formula, symmetry, system, method, remark, defect concentration for a 10% reduction in lattice thermal conductivity at room temperature [cm⁻³], defect concentration for a 50% reduction in lattice thermal conductivity at room temperature [cm⁻³]
zinc-blende InAs, F-43m, "Co on In's site, charge -1, 3 unpaired electrons, no free-carrier scattering", r2SCAN + T-matrix and Boltzmann transport, this method missed its lab check on dopants that give free carriers; the defect's scattering is probably a little low; leaves out scattering by the defect's spin or reorientation; the host's gap nearly or wholly closes in this functional, 3.3e+19, 5.2e+20